DFT results

ordered Ge0.25Si0.75 in P-4m2, Nb substitutional on Si (Nb_Si), at the 2g position of the ordered alloy, a site surrounded by 2 Si and 2 Ge atoms at 2.38 Å on average; r2SCAN meta-GGA; distance between Nb and its nearest neighbor Si in the +1 charge state 2.46 Å; Nb displacement from the ideal lattice site, charge state +1 0.90 Å; distance between Nb and its nearest neighbor Si in the 0 charge state 2.47 Å; Nb displacement from the ideal lattice site, charge state 0 0.51 Å; distance between Nb and its nearest neighbor Si in the -1 charge state 2.51 Å; Nb displacement from the ideal lattice site, charge state -1 0.02 Å